First-principles data

According to optB88-vdW, TiRu4Zn2Ge (space group P4/mmm) has a N(E) within ~0.2 eV of EF of 0.946 states/eV per atom. At the r2SCAN meta-GGA level, GaAuZr₄N₂ (space group #187) shows a N(E) within ~0.2 eV of EF of 0.414 states/eV per atom. At the vdW-DF-C09 level, GaSb (space group #166) shows a N(E) within ~0.2 eV of EF of 0.038 states/eV per atom and an energy relative to zinc blende of 75.25 meV atom⁻¹. According to optB86b-vdW, ZnNb₂Sc (space group #123) has a N(E) within ~0.2 eV of EF of 1.108 states/eV per atom. At the vdW-DF2 level, Rh₂Pd (space group #164) shows a N(E) within ~0.2 eV of EF of 2.082 states/eV per atom and a Fermi-surface average of vF of 2.893 10⁵ m/s. According to HSE06 hybrid DFT, HfSi2 (space group Cmcm) (on the lattice of NbSi2) has a N(E) within ~0.2 eV of EF of 0.172 states/eV per atom. At the TPSS level, Pb₂CdMgSb₄ (space group #82) shows a N(E) within ~0.2 eV of EF of 0.067 states/eV per atom. According to r2SCAN+SOC, Ta₂Hf (space group #191) has a N(E) within ~0.2 eV of EF of 1.052 states/eV per atom and a Fermi-surface average of vF of 3.660 10⁵ m/s. At the DFT (PBEsol) level, PbFe (space group #191) shows a N(E) within ~0.2 eV of EF of 0.775 states/eV per atom, a DOS spin polarization near EF of -22.88 % and a largest on-site spin moment of 2.328 μ_B. According to r2SCAN meta-GGA, Mn2GaSi (space group P4/mmm) has a N(E) within ~0.2 eV of EF of 0.379 states/eV per atom, a Fermi-surface average of vF of 4.653 10⁵ m/s, a DOS spin polarization near EF of -18.06 % and a largest on-site spin moment of 2.602 μ_B. According to r2SCAN meta-GGA, Co3Cd2B2 (space group Cmmm) has a N(E) within ~0.2 eV of EF of 0.286 states/eV per atom, a DOS spin polarization near EF of -18.14 % and a largest on-site spin moment of 1.881 μ_B. According to DFT-LDA, RhIr₂V (space group #123) (+2% biaxial strain in the (110) plane) has a N(E) within ~0.2 eV of EF of 0.575 states/eV per atom, a Fermi-surface average of vF of 4.727 10⁵ m/s, an E_strain of 23.79 meV atom⁻¹ and a mean in-plane stress σ∥ (positive = tensile) of 13.95 GPa. At the HSE06 hybrid DFT level, NiTe (space group #63) (on the lattice of PtTe) shows a N(E) within ~0.2 eV of EF of 0.487 states/eV per atom and a Fermi-surface average of vF of 5.377 10⁵ m/s. According to DFT (PBEsol), Zn₅Mo (space group #65) has a N(E) within ~0.2 eV of EF of 0.361 states/eV per atom, a polycrystalline shear modulus in the Voigt-Reuss-Hill approximation of 66.09 GPa, a polycrystalline Young's modulus (Hill) of 169.9 GPa, a VRH Poisson's ratio of 0.285, a polycrystalline longitudinal elastic wave velocity vl of 5.098 km/s and a transverse acoustic velocity vT in polycrystalline form of 2.796 km/s. According to r2SCAN meta-GGA, Ni6Ge2Si (space group P-62m) (+2% biaxial strain in the (0001) plane) has a N(E) within ~0.2 eV of EF of 0.361 states/eV per atom. At the rev-vdW-DF2 level, RuB2-type OsB₂ (+2% biaxial strain in the (001) plane, other dimensions held) shows a N(E) within ~0.2 eV of EF of 0.212 states/eV per atom. According to PBEsol+SOC, AlLu₃C (space group #221) (on the lattice of Y3AlC) has a N(E) within ~0.2 eV of EF of 0.199 states/eV per atom. At the rev-vdW-DF2 level, AlRu (space group #10) (on the lattice of AgAl) shows a N(E) within ~0.2 eV of EF of 0.999 states/eV per atom. At the r2SCAN+rVV10 level, InMg₃Ni₂Rh₂ (space group #69) (+3% biaxial strain in the (100) plane) shows a N(E) within ~0.2 eV of EF of 0.258 states/eV per atom, an E_strain of 15.36 meV atom⁻¹ and a mean in-plane stress σ∥ (positive = tensile) of 5.622 GPa. At the DFT-LDA level, Sn3Pb5 (space group P-43m) shows a N(E) within ~0.2 eV of EF of 0.127 states/eV per atom. According to HSE06 hybrid DFT, AlAgNaF₆ (space group #5) has a N(E) within ~0.2 eV of EF of 0.552 states/eV per atom, a polycrystalline shear modulus in the Voigt-Reuss-Hill approximation of 14.48 GPa, a polycrystalline Young's modulus (Hill) of 37.84 GPa, a VRH Poisson's ratio of 0.306, a polycrystalline longitudinal elastic wave velocity vl of 3.763 km/s and a transverse acoustic velocity vT in polycrystalline form of 1.988 km/s. At the r2SCAN meta-GGA level, FeMoV₂ (space group #216) (remark: doubtful) shows a N(E) within ~0.2 eV of EF of 0.738 states/eV per atom, a Fermi-surface average of vF of 3.747 10⁵ m/s, a DOS spin polarization near EF of 20.98 % and a largest on-site spin moment of 2.440 μ_B. At the MGGAC level, In2Sb2SeSTe4 (space group P2/m) shows a N(E) within ~0.2 eV of EF of 0.280 states/eV per atom. At the DFT (PBEsol) level, In₃PTe₂ (space group #139) shows a N(E) within ~0.2 eV of EF of 0.272 states/eV per atom.